Calculated properties

RbNaZn2Sb2 (P-3m1) by r2SCAN meta-GGA → net magnetization 0.0 μ_B/atom
Heusler Ni2VSn (Fm-3m) by DFT (PBEsol) → net magnetization 0.0 μ_B/atom
Mg2TiO4 (dimagnesium titanate) (Pnma), (001) facet by r2SCAN meta-GGA (remark: perhaps lowered by a distortion) → surface energy γ 1.2 J/m^2
PbV3O6(PO4) (Pna2_1) by r2SCAN+U → formation enthalpy -2.3 eV atom⁻¹
Na2CdSn (P6_3/mmc) by DFT (PBE) → crystallographic density Dx 4.07 g/cm3, formation energy with respect to competing phases -44 meV/atom, atomization energy per atom 1.74 eV atom⁻¹, total density of states (TDOS) at EF 0.079 per eV per atom
Ir2PbB2 (Fddd) by DFT (PBE) → net magnetization 0.0 μ_B/atom
Cs2Pt (caesium platinide) (P6_3/mmc) by DFT (PBE) → calculated smallest direct band-gap energy Eg,dir 1.76 eV
Rb2LiAlF6 (Fm-3m) by DFT (PBE) → formation enthalpy -3.2 eV atom⁻¹
Na2CuMnO4 (C2/m) by r2SCAN+U → crystallographic density Dx 4.65 g/cm3, formation energy with respect to competing phases 5 meV/atom
CuP2O6 (cupric metaphosphate) (Pbam) by r2SCAN meta-GGA → calculated band gap 2.2 eV
Cs2FeAuF6 (Fm-3m) by r2SCAN+U → crystallographic density Dx 5.95 g/cm3, formation energy with respect to competing phases 125 meV/atom
Cs7Co5I21 (F-43m) by r2SCAN+rVV10 → formation enthalpy -0.8 eV atom⁻¹